According to PBEsol, Re substituting for Sn in δ-AuSn (space group P63/mmc) (1 in 16) (remark: doubtful) has a net spin moment of the cell of 1.929 μB.

According to r2SCAN, the Au_{Ni} defect in HNiOCl (space group Cm, no. 8) (1 out of 9) has a net spin moment of the cell of 17 μB and a largest spin moment on one atom of 1.630 μB.

According to PBEsol+U, the Pb_{Fe} defect in FeKO2 (space group I-42d, no. 122) (1 out of 8) has a net spin moment of the cell of 4 μB and a largest spin moment on one atom of 4.063 μB.

At the r2SCAN level, the Cs_{i} (q = 0) defect in BiPbCsCl6 (space group P312, no. 149) (27-site supercell) shows a net spin moment of the cell of 1 μB and a largest spin moment on one atom of 0.116 μB.

According to PBEsol, the P_{O} defect in corundum-type In2O3 (1 out of 18) has a net spin moment of the cell of 1.062 μB and a largest spin moment on one atom of 0.478 μB.

At the LDA level, Mn substituting for Si (site 2 of 3) in Ge5Si3 (space group Pm) (1 in 24) (remark: doubtful: the moment doesn't fit the electron count, so bands are partly filled on this k-mesh) shows a net spin moment of the cell of 3.501 μB and a largest spin moment on one atom of 3.281 μB.

According to AM05, the W_{Si} defect in pyrite-type SiN2 (1 out of 16) has a net spin moment of the cell of 1.998 μB and a largest spin moment on one atom of 1.456 μB.

At the PBEsol level, the P_{S} defect (site 2 of 7) in CdAg4Ge2S7 (space group Cc, no. 9) (1 out of 14) (remark: doubtful: the moment doesn't fit the electron count, so bands are partly filled on this k-mesh) shows a net spin moment of the cell of 0.556 μB and a largest spin moment on one atom of 0.123 μB.

At the r2SCAN level, the Se_{I} defect in NaICl2 (space group P6_3/mmc, no. 194) (1 out of 8) shows a net spin moment of the cell of 1 μB and a largest spin moment on one atom of 0.535 μB.

At the r2SCAN+rVV10 level, the Ge_{Nb} defect in NbScO4 (space group Pnc2, no. 30) (1 out of 8) shows a net spin moment of the cell of 1 μB and a largest spin moment on one atom of 0.256 μB.

According to HSE06, the Cl_{S} defect in Cd5MgSTe5 (space group P3m1, no. 156) (1 out of 4) (remark: doubtful) has a net spin moment of the cell of 0.000 μB and a largest spin moment on one atom of 0.000 μB.

At the r2SCAN+rVV10 level, a neutral Fe vacancy in FePt6Cu (space group Fm-3m) (32-atom cell) (remark: not the ground state; doubtful) shows a net spin moment of the cell of 12.39 μB.